Fe3Pt2Ni (C2/m), at 6 GPa
functional: HSE12s
net spin moment: 1.91 Bohr magnetons per atom

Sb2O3 (Pccn)
functional: rev-vdW-DF2
formation energy per atom: -1.48 eV atom⁻¹
measured: formation enthalpy -1417 kJ/mol for Sb4O6 (orthorhombic, single crystal, 298 K)

post-perovskite Ga2O3
functional: DFT (r2SCAN)
total-energy difference E − E_C2/m: 274.3 meV atom⁻¹

Au5Zn4Sn (P4/mmm)
functional: vdW-DF3-opt2
computed E_gap: 0.00 eV